Computed values

| Crystal | Symmetry | Theory | Result |
|---|---|---|---|
| V3Re | P4/mmm | mBEEF | ΔH$_{f}$ -0.29 eV/atom |
| TaW3CN3 | Pmm2 | r2SCAN | ΔH$_{f}$ -0.52 eV/atom |
| HfTiV4Mn6 | I4/mmm | PBEsol | V/N 12.2 Å³/atom |
| Pt3S8 | R-3 | r2SCAN+D3(BJ)-ATM | mean density of states in a window of roughly ±0.4 eV centred on E$_{F}$ 0.454 states/eV per atom |